First-principles data

Task: estimate the r2SCAN result for PbZrO3 (Pbam).
Answer: high-frequency dielectric constant ε∞ 5.65, phonon contribution to the static permittivity 94.1, refractive index n 2.38, birefringence Δn 0.055, below-bandgap Fresnel reflectance 0.166 and electronic part of the polarisability (αel) 10.4 Å³ per formula unit
In experiments on it, the electronic permittivity is 4.8 and the refractive index is 2.2 (at 589 nm, greatest principal value).

Task: estimate the r2SCAN result for orthorhombic potassium tetrahydrogallate (Pnma).
Answer: high-frequency dielectric constant ε∞ 2.71, phonon contribution to the static permittivity 4.01, refractive index n 1.65, birefringence Δn 0.009, below-bandgap Fresnel reflectance 0.060 and electronic part of the polarisability (αel) 7.70 Å³ per formula unit